Simulation summary

* aqueous conversion of [NiCl3(OH)(H2O)]²⁻ (distorted trigonal bipyramidal, triplet) to [NiCl3(OH)]²⁻ (tetrahedral, triplet), balanced by liquid water: PBE0-D3(BJ)/SMD//B3LYP-D4 with no outer waters (remark: not checked against measurements; a species may have a lower form) Gibbs energy change under standard-state conditions at 25 °C -17.4 kJ/mol
* aqueous conversion of [Zr(H3SiO4)(OH)3(H2O)2] (distorted octahedral, singlet, ligand bound by 1 O, protonated at O ×3) to [Zr(H3SiO4)(OH)3(H2O)3] (capped trigonal prismatic, singlet, ligand bound by 1 O, protonated at O ×3), balanced by liquid water; ligand, in any protonation state: silicate: LC-ωPBE-D3(BJ)/SMD//B3LYP-D4 with no outer waters (remark: not checked against measurements) Gibbs energy change under standard-state conditions at 25 °C 49.5 kJ/mol